Computed values

Mg3Hf4Zr2 (space group P-1) by DFT-PBEsol → aggregate compressional wave velocity V_P 4.225 km s⁻¹, transverse acoustic velocity v_T in polycrystalline form 2.471 km s⁻¹, Debye temperature from elastic wave velocities 290.1 K
Hg3STe2 (space group Imm2, #44) by DFT (LDA) (remark: doubtful: it includes the strain energy of another functional's geometry) → enthalpy of formation -0.17 eV atom⁻¹
Pb2IrBiO6 (space group R-3, #148) by DFT (LDA) → theoretical energy gap 0.00 eV
Hf2Ta3VC4 (space group C2, #5) by DFT-PBEsol (remark: doubtful: it relaxed to a cell whose proportions differ from the given one's by over 8%) → enthalpy of formation -0.72 eV atom⁻¹
RbCsGaF5 (space group Pmmm, #47) by r2SCAN+D4 → static k value 5.5
NbRhIr2 (space group P4/mmm, #123), lattice fixed to that of NbRhCo2 by rSCAN → electronic DOS in a window of about ±0.2 eV centered on the Fermi energy 0.320 states/eV per atom, avg. Fermi velocity v_F 7.715 10⁵ m/s
MgV2Rh3 (space group P4/mmm, #123) by DFT-HSE06 → enthalpy of formation -0.51 eV atom⁻¹
CdHg2Zn2S5 (space group Imm2, #44) by DFT (LDA) (remark: doubtful: the gap is so narrow that the bands may be inverted) → directional harmonic mean hole mass ⟨1/m_h*⟩⁻¹ 0.122 m₀
L12 Fe3Pt (space group Pm-3m) by MACE-MPA-0 (machine-learned potential) (remark: without LO-TO splitting) → highest optical phonon frequency at Γ 211 cm⁻¹
Nb2Mo5W (space group I4/mmm, #139) by DFT-PBEsol → aggregate compressional wave velocity V_P 6.089 km s⁻¹, transverse acoustic velocity v_T in polycrystalline form 3.199 km s⁻¹, Debye temperature from elastic wave velocities 424.0 K
Ni2AgIn3 (space group Cmmm) by DFT-PBEsol (remark: without LO-TO splitting) → highest optical phonon frequency at Γ 236 cm⁻¹
Cs2Na2HgSb2 (space group R-3m, #166), lattice fixed to that of Cs2Na2HgAs2 by DFT-HSE06 → theoretical energy gap 1.59 eV
TaMoW2 (space group Fm-3m, #225), lattice fixed to that of TaNbW2 by DFT-r2SCAN → average nearest-neighbor distance 2.794 angstrom, mean Mo-site bond distance (CN = 8) 2.794 angstrom
MgHg3Se4 (space group Pm-3m) by PET-OMat-S (machine-learned potential) → mean atomic volume 23.8 A^3/atom
IrCu (space group R-3m, #166) by DFT-r2SCAN → crystal density 16.22 g/cm³, average nearest-neighbor distance 2.616 angstrom, cell parameter a 2.677 angstrom, unit cell dimension c 12.66 angstrom, mean Ir-site bond distance (CN = 12) 2.646 angstrom
Al3PAsSb (space group P3m1), +1.6% biaxial strain in the (11-20) plane by DFT-r2SCAN → cell parameter a 4.120 angstrom, unit cell dimension c 10.20 angstrom, crystal density 3.461 g/cm³, average nearest-neighbor distance 2.472 angstrom, shortest P–X distance (X in the first shell) 2.395 angstrom, maximum first-shell bond length around phosphorus 2.492 angstrom